DFT results

| formula | case | functional | remark | max(E_later − E_earlier) over all pairs of states on the reaction pathway, desorption included [eV] |
|---|---|---|---|---|
| amorphous SiO₂ surface with a coverage of 4.1 OH/nm² | etch step (*O)SiF3 + HF(g) + MeOH(g) → *OH + CH3OH(g) + SiF4(g) (HF breaking the last Si-O back bond, with MeOH as the proton's relay; once the site has reacted with 2 HF), at the Si that starts bonded to F at 1.56, F at 1.57, F at 1.57 and O at 1.60 Å, whose 1.60 Å bond breaks, 1.45 nm² cell | RPBE//r2SCAN+rVV10 | r2SCAN+rVV10 missed its lab check on barriers; a better way to the gas may need less; a higher saddle may lie on the way; a lower path may exist; one patch of a glass that a learned potential made; one site of one small amorphous model; the saddle covers only a later part of the step; the surface is metastable, as it has a lower form | 0.82 |